Computed values

Q: What does r2SCAN+SOC give for a (110)-oriented tetragonal titanium selenide Ti5Se4 surface [I4/m] (20.3 Å thick layer) (remark: doubtful: it includes the strain energy of another functional's geometry)?
A: The surface energy is 0.57 J/m².

Q: What does r²SCAN give for the (101) surface of LaPdBi2 [P4/nmm] (8.4 Å film)?
A: The surface energy is 0.64 J/m².

Task: estimate the MEAM (force field) result for a (100)-oriented tetragonal intermetallic TiPt7 surface [I4/mmm] (7.8 Å thick layer).
Answer: surface energy 2.55 J/m²

Q: What does r²SCAN give for the (010) surface of Rb2Se5 [C2/m] (12.7 Å film)?
A: The surface energy is 0.27 J/m².

Q: What does r²SCAN give for a (110)-oriented chalcopyrite CdSiP2 surface (14.0 Å thick layer)?
A: The surface energy is 0.81 J/m².

Task: estimate the GGA-PBEsol result for the (010) surface of Pd4Te [Fdd2] (6.6 Å film).
Answer: surface energy 1.24 J/m²

Q: What does HSE12s give for a (001)-oriented orthorhombic intermetallic Ti3Ni surface [Cmcm] (8.2 Å thick layer) (remark: doubtful: it includes the strain energy of another functional's geometry)?
A: The surface energy is 2.25 J/m².

Q: What does GGA-PBEsol give for a (10-10)-oriented trigonal intermetallic Ti3Pd4In2 surface [P-3m1] (7.7 Å thick layer)?
A: The surface energy is 1.66 J/m².

Task: estimate the r²SCAN result for a (110)-oriented tetragonal intermetallic Ti4CoZn3 surface [P4/mmm] (4.3 Å thick layer) (remark: doubtful).
Answer: surface energy 1.75 J/m²

Task: estimate the r2SCAN+rVV10 result for a (001)-oriented orthorhombic intermetallic Ta6Cr5Mn surface [Immm] (19.4 Å thick layer).
Answer: surface energy 3.43 J/m²

Task: estimate the GGA-PBEsol result for a (10-10)-oriented rhombohedral intermetallic CoNi3 surface [R-3m] (4.2 Å thick layer).
Answer: surface energy 2.73 J/m²

Task: estimate the MEAM (force field) result for a (010)-oriented triclinic intermetallic Pd13Ni2 surface [P-1] (12.6 Å thick layer).
Answer: surface energy 1.70 J/m²

Q: What does HSE give for a (11-20)-oriented trigonal BaPdSbO6 surface [P312] (7.9 Å thick layer) (remark: doubtful: it includes the strain energy of another functional's geometry)?
A: The surface energy is 0.98 J/m².

Task: estimate the HSE result for a (110)-oriented tetragonal intermetallic Rh3NiGa2 surface [P4/mmm] (4.2 Å thick layer) (remark: doubtful: it includes the strain energy of another functional's geometry).
Answer: surface energy 1.72 J/m²

Task: estimate the HSE result for a (100)-oriented orthorhombic intermetallic VRh2Pt surface [Ama2] (6.5 Å thick layer) (remark: doubtful: it includes the strain energy of another functional's geometry).
Answer: surface energy 2.34 J/m²

Task: estimate the HSE12+SOC result for the (110) surface of ZrIr2Zn [Fm-3m] (8.9 Å film) (remark: doubtful: it includes the strain energy of another functional's geometry).
Answer: surface energy 2.39 J/m²